Simulation summary

formula, symmetry, case, theory, remark, result, expt.
GaAl2BC3, P63/mmc, -, r2SCAN+rVV10, -, density 3.50 g/cm³; energy above competing phases 117 meV/atom; cohesive energy 5.75 eV/atom, -
Hf10SnO21, P-1, -, DFT (r2SCAN), -, formation energy -3.59 eV per atom, -
L10 TiIr, -, -, DFT-PBEsol, -, bulk modulus 249 GPa, -
CaGd2Al4SiO12, No. 142, -, hybrid DFT (HSE06), -, theoretical band gap 6.39 eV, -
RbK6Mo3O13, No. 2, -, r2SCAN+U, -, volume 19.2 Å³ per atom, -
Ni3ReTe8, No. 164, -, DFT (r2SCAN), -, density 7.82 g/cm³; energy above competing phases 118 meV/atom; cohesive energy 3.40 eV/atom; states at Fermi level 0.55 per eV per atom, -
MgSe, No. 65, -, DFT (r2SCAN), -, formation energy -1.42 eV per atom, MgSe (phase not stated): formation enthalpy -1.414 eV/atom
Li4Cd2P2Se, No. 164, "neutral v(Se), μ_Se at the Se-rich limit", DFT (r2SCAN), -, formation energy 4.99 eV, -
LaPb6Bi, No. 225, -, DFT (r2SCAN), -, density 10.63 g/cm³; energy above competing phases 118 meV/atom; cohesive energy 3.10 eV/atom; states at Fermi level 0.77 per eV per atom, -
Ra5Nb10O19, No. 139, -, DFT (r2SCAN), -, density 8.07 g/cm³; energy above competing phases 18 meV/atom; cohesive energy 6.44 eV/atom; states at Fermi level 0.16 per eV per atom, -
AgCoO2, No. 194, -, r2SCAN+U+rVV10, -, formation energy -0.93 eV per atom, -
Ga5Rh3GeO14 (10-14) surface, No. 146, -, DFT (r2SCAN), may be polar, surface energy 1.47 J/m², -